DFT results

BaP2 (space group C2/m) | r²SCAN+rVV10 shifted to the HSE06 gap | direct absorption onset at α = 10 μm⁻¹ 1.22 eV | 589 nm absorption coefficient due to k-conserving transitions 17 per μm
Pb3Cs2 (space group C2/c) | r²SCAN shifted to the HSE06 gap + spin-orbit coupling | direct absorption onset at α = 10 μm⁻¹ 0.33 eV
SnInKCl4 (space group I4mm) | r²SCAN+rVV10 shifted to the HSE06 gap | direct absorption onset at α = 10 μm⁻¹ 2.80 eV
Fe2CdAsO4 (space group C2/c) | r²SCAN+U shifted to the HSE06 gap | direct absorption onset at α = 10 μm⁻¹ 0.93 eV | 589 nm absorption coefficient due to k-conserving transitions 19 per μm
PuAcPO2 (space group Cmcm) | r²SCAN shifted to the HSE06 gap | direct absorption onset at α = 10 μm⁻¹ 1.73 eV
BiLa2As3 (space group Imm2) | r²SCAN+rVV10 shifted to the HSE06 gap | direct absorption onset at α = 10 μm⁻¹ 1.04 eV
C10H12CuN4O6 (space group P-1) | r²SCAN+rVV10 shifted to the HSE06 gap | direct absorption onset at α = 10 μm⁻¹ 5.50 eV
CuBF5 (space group P4/n) | r²SCAN shifted to the HSE06 gap | direct absorption onset at α = 10 μm⁻¹ 5.04 eV
FeNa4O4 (space group P-1) | r²SCAN shifted to the HSE06 gap | direct absorption onset at α = 10 μm⁻¹ 2.88 eV
Tl2GeBrCl3 (space group I4mm) | r²SCAN+rVV10 shifted to the HSE06 gap | direct absorption onset at α = 10 μm⁻¹ 2.57 eV
SiICl2 (space group C2/m) | r²SCAN+rVV10 shifted to the HSE06 gap | direct absorption onset at α = 10 μm⁻¹ 5.55 eV
C10H8BCl2N2 (space group P-1) | r²SCAN+rVV10 shifted to the HSE06 gap | direct absorption onset at α = 10 μm⁻¹ 0.53 eV | 589 nm absorption coefficient due to k-conserving transitions 2.4 per μm
GaNiTeO6 (space group P-31c) | r²SCAN+U shifted to the HSE06 gap | direct absorption onset at α = 10 μm⁻¹ 1.24 eV | 589 nm absorption coefficient due to k-conserving transitions 29 per μm
WVZn2O6 (space group P2_1/c) | r²SCAN+U shifted to the HSE06 gap | direct absorption onset at α = 10 μm⁻¹ 1.80 eV
TiMnCsS3 (space group P-1) | r²SCAN shifted to the HSE06 gap | direct absorption onset at α = 10 μm⁻¹ 2.24 eV